Calculated properties

Calculations on rhombohedral VZr3C3N (space group R3m) with DFT-r2SCAN yield a D(E) averaged from about 0.2 eV below to about 0.2 eV above EF of 0.214 states/eV per atom.

With MS1, we obtain for tetragonal ZnMn6GeN2 (space group P4/mmm) (remark: doubtful: the cell isn't fully relaxed) a cell volume per atom of 12 Å^3/atom.